We ran r2SCAN+rVV10 on the band of the antisymmetric Ge-H stretch of GeH3 bonded to Ge (2 modes per cell) at the reacting site after the step Ge2H6(g) → Ge2H5* + H* (at the two atoms of one dimer (bare Si and bare Ge)) on otherwise H-covered Si(001)-2×1 (2.4 nm² cell) (remark: the product may have lower forms) and found that its intensity-weighted mean harmonic frequency is 2148 cm^-1, its 0→1 transition wavenumber (Morse oscillator estimate) is 2071 cm^-1 and its ν̃_harm with H replaced by ²H is 1531 cm^-1.
We ran RPBE//r2SCAN+rVV10 on the etch step (*C)2(*CF)CF + HF(g) → (*C)(*CF)CF2 + *CH (HF breaking the C-C back bond) on F-terminated diamond(100)-(2×1), one F per dimer atom (supercell cross-section 1.01 nm²) (remark: r2SCAN+rVV10 missed its lab check on barriers) and found that its activation energy E_a with respect to the adsorbed reactant state is 7.52 eV, its barrier height relative to the separated reactants is 7.59 eV, its reverse activation barrier is 2.05 eV and its overall E_a (max. rise from any state to a later state) is 7.59 eV.
When a surface F atom (bonded to Mo of the adsorbate; 0.9 Å above the adsorbate-free surface's top heavy atom) beside reacted MoO2Cl2 (turned into Cl2FMoO2 (with F from the slab, on F and Sn)) on fluorinated rutile-type SnO2(110) with 4.7 F/nm² in on-top sites and 4.7 F/nm² in bridge sites (at a coverage of 0.78/nm²) is calculated with r2SCAN on r2SCAN+rVV10 geometries (remark: other products may be lower), the net Bader charge of the fluorine atom in the ground state is -0.63 e and the net Bader charge of the core-ionized fluorine atom, core-hole charge included is 0.02 e.
When an O atom (bonded to 3 Ga at 1.84 to 1.89 Å) in amorphous gallium zinc oxide with an atomic Ga:Zn ratio of 5:1 (pristine, quenched model 6) is calculated with LAK on r2SCAN geometries (remark: such values missed their lab check; a learned potential made the glass), the ¹⁷O quadrupolar coupling constant C_Q is 5.71 MHz.
We ran ωB97X-D3(BJ) on gaseous Zr(SiH3)(NMe2)3⁺ (doublet, cation of: tris(dimethylamido)(silyl)zirconium) and found that its Zr–Si distance is 2.698 Å, its r(Zr-N) (center to ligand) is 2.010 Å, its θ_N-Zr-N is 116 deg, its N-Zr-Si bond angle (min.) is 78 deg and its largest N–Zr–Si bond angle is 79 deg.
We ran HSEsol on Ca on Y's site next to Zr on Y's site in cubic Y2O3 (Ia-3) (in its lowest form at each charge) (remark: not checked against measurements) and found that its charge-state +1 relaxation volume, Fermi level pinned to the valence band edge is -4.0 Å3 and its relaxation volume in charge state +1 with the Fermi level at the conduction band minimum is 0.3 Å3.
When a Nb atom occupying a Mg lattice site in B1 magnesium oxide (charge +1, spin 1, about D4h symmetry, nucleus: O with 6 Mg at 2.07 to 2.11 Å, 4.71 Å from the atom with the most spin, mean of 8 alike) is calculated with HSE06, the isotropic hyperfine interaction with the oxygen-17 nucleus is -0.33 MHz, the ¹⁷O anisotropic HFCC A_aniso (A∥ = A_iso + 2A_aniso) is -0.14 MHz, the ¹⁷O quadrupole coupling constant is 0.13 MHz, the quadrupole asymmetry parameter is 0.09 and the spin density integrated over the atom's Voronoi cell is 0.001 electrons.
When oxygen interstitial close to the amorphous HfO2/amorphous Al2O3 interface (0.9 Å into the amorphous HfO2 from interface 1, bonded to 1 Hf + 1 O at charge +2, bonded to 2 Al + 1 Hf at charge -2) is calculated with HSE06 (remark: one site in one model; a metastable level; not converged with the cell's size; its depth differs with its charge; this method missed its lab check), the (-1/-2) charge transition level above the a-HfO2 VBM is 1.25 eV, the E_CBM(a-HfO2) − ε(-1/-2) is 4.31 eV, the (-1/-2) charge transition level above the a-Al2O3 VBM is 1.40 eV and the E_CBM(a-Al2O3) − ε(-1/-2) is 4.03 eV.
When cleavage of the scandium-nitrogen (Sc-N) bond of the ScN model cluster ScCl2(H2O)-NHSc(OH)2(H2O) by H2O2 in water, the O-O bond of H2O2 remaining whole (+3 explicit H₂O, c(etchant) = 1 mol/L, metal first coordinates the entering group, alternative to the most favorable path found) is calculated with r2SCAN-D4/SMD//B3LYP-D4 (remark: this method missed its lab check; the metal has fewer neighbors than in many solids, so may react far more easily than its film; the metal may hold too few waters; ωB97M-V's barriers on metals are below measured ones; forms with a further bridge, which can be much lower, were left out), the free energy of activation ΔG_act (25 °C, max. rise from reactants or any prior minimum) is 50.7 kJ mol⁻¹.
We ran r2SCAN-D4/SMD//B3LYP-D4 with no outer waters on the aqueous conversion of [Au(C2H3O2)(OH)(H2O)2]⁺ (square planar, singlet, ligand bound by 1 carboxyl O) to [Au(C2H4O2)(OH)2(H2O)]⁺ (square planar, singlet, ligand bound by 1 carboxyl O, protonated at carboxyl O) (balanced by liquid water; ligand, in any protonation state: acetate) (remark: not checked against measurements) and found that its standard ΔG at 25 °C is -2.0 kJ mol⁻¹.
We ran r2SCAN+rVV10 on a cluster of 4 Pd atoms on W(110) precovered with 0.5 ML of O at threefold sites in a (2×1) pattern (lowest-energy 3D or upright configuration) and found that its shortest Pd-Pd distance in the cluster is 2.52 Å, its nearest-neighbor distance to a surface O atom is 2.10 Å, its net Bader charge of the cluster is -0.40 e, its sum of the Hirshfeld spin moments of the cluster atoms is 0.0 μ_B and its adhesion energy relative to the free cluster frozen in its supported geometry (positive = bound) is 7.10 eV.
When the complex formed by a Zn atom occupying a Ga lattice site and a vacant Ga site in wurtzite gallium nitride (spin state with total moment 1 μB for defect charge +1 and 0 μB for defect charge 0) is calculated with DD-r2SCAN (remark: the same atoms are lower as another defect; such values missed their lab check), the photon energy of vertical emission on electron capture at charge +1, if radiative is 1.59 eV, the vertical photoionisation energy for electron release from charge state 0 is 2.90 eV, the classical (Franck-Condon) emission energy for radiative hole capture at charge 0 is 0.79 eV and the E_opt (vertical), hole photoionization to the valence band from charge +1 is 2.11 eV.